| Compound | Space group | Case | Functional | Remark | Result |
|---|---|---|---|---|---|
| MoPt4 | I4/mmm | (110) surface, 7.7 Å film | PBEsol | - | density of electronic states g(E) within roughly 0.2 eV on either side of the Fermi level 1.134 states/eV per atom |
| Sr2Pd | I4/mcm | (100) surface, 11.1 Å film | PBEsol | - | density of electronic states g(E) within roughly 0.2 eV on either side of the Fermi level 0.542 states/eV per atom |
| tetragonal Lu$_2$BiO$_2$ | I4/mmm | (101) face, thickness t = 10.9 Å | PBEsol | doubtful | density of electronic states g(E) within roughly 0.2 eV on either side of the Fermi level 0.077 states/eV per atom |
| tetragonal Ti$_6$CBi$_2$ | I4/mmm | (101) face, thickness t = 14.5 Å | WC | doubtful: the average over energy may be far from the value at the Fermi level itself, and can even change the other way | density of electronic states g(E) within roughly 0.2 eV on either side of the Fermi level 1.107 states/eV per atom |
| monoclinic ScCr$_2$Te$_4$ | C2/m | (001) face, thickness t = 18.4 Å | rev-vdW-DF2 | - | density of electronic states g(E) within roughly 0.2 eV on either side of the Fermi level 0.596 states/eV per atom; spin polarization ratio near the Fermi energy 48.36 %; largest on-site spin moment 3.423 μB |
| hexagonal TaCrB$_4$ | P6/mmm | (11$\bar{2}$0) face, thickness t = 9.2 Å | r2SCAN | - | density of electronic states g(E) within roughly 0.2 eV on either side of the Fermi level 0.300 states/eV per atom; spin polarization ratio near the Fermi energy 56.59 %; largest on-site spin moment 2.174 μB |
| Sc3Cu3SiGe2 | P-62m | - | HSE06 | - | density of electronic states g(E) within roughly 0.2 eV on either side of the Fermi level 0.114 states/eV per atom |
| monoclinic ordered WSe$_{0.5}$Te$_{1.5}$ | Pm | free-standing 2D crystal, 4-layer slab | r²SCAN+rVV10 | - | density of electronic states g(E) within roughly 0.2 eV on either side of the Fermi level 0.170 states/eV per atom |
| monoclinic NiCu$_2$Sn$_4$ | C2/m | (010) face, thickness t = 4.1 Å | vdW-DF2 | - | density of electronic states g(E) within roughly 0.2 eV on either side of the Fermi level 0.530 states/eV per atom |
| Ba3Ag2Sn2 | C2/m | (010) surface, 9.9 Å film | r²SCAN+SOC | - | density of electronic states g(E) within roughly 0.2 eV on either side of the Fermi level 0.573 states/eV per atom |
| Pd$_2$AuCuSn$_4$ | - | film, in (10$\bar{1}$0) orientation,, thickness ~11 Å, Sb replacing the outermost Sn atoms | HSE06 | - | density of electronic states g(E) within roughly 0.2 eV on either side of the Fermi level 0.383 states/eV per atom |
| rhombohedral LaScP$_2$ | R$\bar{3}$m | - | HSE03 | - | density of electronic states g(E) within roughly 0.2 eV on either side of the Fermi level 0.089 states/eV per atom |
| tetragonal Sr$_2$CoOsO$_6$ | I4/m | (100) face, thickness t = 5.5 Å | PBEsol+SOC | doubtful | density of electronic states g(E) within roughly 0.2 eV on either side of the Fermi level 0.515 states/eV per atom; largest on-site spin moment 2.394 μB; magnitude of the largest atomic orbital magnetic moment 0.125 μB |
| tetragonal La$_5$Au | P4/mmm | (110) face, thickness t = 5.3 Å | r2SCAN | - | density of electronic states g(E) within roughly 0.2 eV on either side of the Fermi level 1.603 states/eV per atom |
| tetragonal CaRhGa$_3$ | I4mm | (100) face, thickness t = 8.4 Å | r2SCAN | - | density of electronic states g(E) within roughly 0.2 eV on either side of the Fermi level 0.520 states/eV per atom |
| Ga8Al3 | C2/m | (100) surface, 12.8 Å film | PBEsol+SOC | doubtful | density of electronic states g(E) within roughly 0.2 eV on either side of the Fermi level 0.356 states/eV per atom |